At the DFT (r2SCAN) level, the $\mathrm{Si_{Al}}$-$\mathrm{Ga_{Al}}$ associate in theta-Al$_{2}$O$_{3}$ (lowest-energy structure taken separately for each charge) (remark: not checked against measurements) shows a lowest principal value of the elastic dipole (positive if it expands the crystal) (charge -1, Fermi level at the valence band top) of -1.1 eV, a middle principal value of the elastic dipole (positive if it expands the crystal) (charge -1, Fermi level at the valence band top) of 11.1 eV and a highest principal value of the elastic dipole (positive if it expands the crystal) (charge -1, Fermi level at the valence band top) of 14.1 eV.